Calculated properties

formula, space group, system, theory, remark, formation energy [eV]
TaNbCo5Ni, P4/mmm, "neutral Ni vacancy, 32-atom cell, from the pure elements", MACE-MPA-0 (machine-learned potential), -, 2.31
Al5CuTa2, No. 123, "neutral Al vacancy (next to 8 Al and 4 Ta), 32-atom host supercell, chemical potentials taken from the elemental phases", DFT-PBEsol, -, 3.06
Se3Te4Y8Zn, No. 166, "neutral Te on the Y site (next to 3 Se and 3 Te), 32-atom host supercell, chemical potentials taken from the elemental phases", DFT (r2SCAN), -, 2.18
Al3O7P, No. 160, "neutral O vacancy (3-fold site), 33-atom host supercell, chemical potentials taken from the elemental phases", WC, doubtful: it includes the strain energy of another functional's geometry, 6.88